Q: What does DFT-r2SCAN give for LaBO₃ in No. 15?
A: The net spin moment is 0.00 μB/atom.

Task: estimate the DFT-r2SCAN result for KTh₂(AsO₄)₃ in No. 15.
Answer: net spin moment 0.00 μB/atom

Task: estimate the r2SCAN+rVV10 result for Bi₂Sb₂TeSe₅ in No. 10.
Answer: net spin moment 0.00 μB/atom

Task: estimate the DFT-PBEsol result for Zr₅TiGeN₂Te in No. 59.
Answer: net spin moment 0.00 μB/atom

Task: estimate the DFT-r2SCAN result for La₂SbN in No. 63.
Answer: net spin moment 0.00 μB/atom

Q: What does DFT-r2SCAN give for V₅O₁₂ in No. 59 (remark: the magnetic order is undecided)?
A: The net spin moment is 0.06 μB/atom.

Q: What does DFT-HSE06 give for Eu2Hf2O7 in Fd-3m (remark: the magnetic order is undecided)?
A: The net spin moment is 1.09 μB/atom.

Q: What does r2SCAN+rVV10 give for Na₂La₇ in No. 164?
A: The net spin moment is 0.00 μB/atom.

Q: What does MS2 give for SrO₂ in No. 139?
A: The net spin moment is 0.00 μB/atom.

Task: estimate the DFT-r2SCAN result for LuNbO₄ in No. 12.
Answer: net spin moment 0.00 μB/atom

Q: What does HSEsol give for BaPbTe₂ in No. 166?
A: The net spin moment is 0.00 μB/atom.

Task: estimate the DFT-r2SCAN result for Ni₅Fe₄Te₄ in No. 87.
Answer: net spin moment 0.00 μB/atom

Q: What does DFT-r2SCAN give for Sc₂TeS₂ in No. 166?
A: The net spin moment is 0.00 μB/atom.

Task: estimate the DFT-r2SCAN result for Y₂CoAl in No. 62.
Answer: net spin moment 0.00 μB/atom

Q: What does DFT-r2SCAN give for Li4Ca3Si2N6 in C2/c?
A: The net spin moment is 0.00 μB/atom.

Q: What does r2SCAN+rVV10 give for LaAsTe in No. 62?
A: The net spin moment is 0.00 μB/atom.